DFT results

crystal, symmetry, system, theory, remark, result
Rb2SeCl6, "Fm-3m, cubic", -, DD-PBE0, -, calculated band gap 4.22 eV
HfZr2O, Cmmm, on the lattice of HfTi2O, DFT-PBEsol, -, lowest optical phonon at the zone centre (negative if imaginary) 169.1 cm⁻¹; electron-phonon coupling constant λ 0.289; electrons' mean free path at 300 K 10.19 nm
Sr2CAs2ClBr, "Cm, monoclinic", -, DFT-r2SCAN, without LO-TO splitting, highest zone-center phonon 1119 cm-1
ZnSiAs2, R3m, +2% biaxial strain in the (11-20) plane, DFT-HSE06, -, "density of states within about 0.2 eV of the Fermi level 0.054 states/eV per atom; energy relative to the unstrained cell 6.971 meV/atom; mean in-plane stress, positive in tension 2.456 GPa"
MgCd2S3, "P3m1, trigonal", -2% biaxial strain parallel to (0001), DFT-r2SCAN, -, calculated band gap 1.92 eV
RuAs4, "P-1, triclinic", -, DFT-r2SCAN, -, hole mass (harmonic mean over directions) 0.466 m_e; highest zone-centre vibration of the computed cell 297.3 cm⁻¹
Re2CoSn3, Cmmm, on the lattice of Mn2CoSn3, SevenNet-0 (machine-learned potential), -, lowest optical phonon at the zone centre (negative if imaginary) 19.07 cm⁻¹
Ba2P, "Fm-3m, cubic", -, DFT-PBEsol, -, elastic Debye temperature 153.9 K
BaRhCu2, "R-3m, rhombohedral", -, DFT-HSE06, -, calculated band gap 0.00 eV
BaGaNbO5, "C2/c, monoclinic", -, DFT-r2SCAN, -, hole mass (harmonic mean over directions) 2.856 m_e; highest zone-centre vibration of the computed cell 869.3 cm⁻¹
Mg3IrAu2, P4/mmm, -, PET-OMAD-S (machine-learned potential), -, volume 16.3 Å³/atom
RuZn2Al6, "P-62m, hexagonal", -, r2SCAN+SOC, -, calculated band gap 0.00 eV